First-principles data

Calculations on CaCd2Ge2 (I4/mmm) (element: Ca) with PET-MAD, harmonic, on a structure that the potential relaxed and DFT didn't yield a root-mean-square displacement of Ca along one axis at 298 K by a learned potential of 0.148 Å.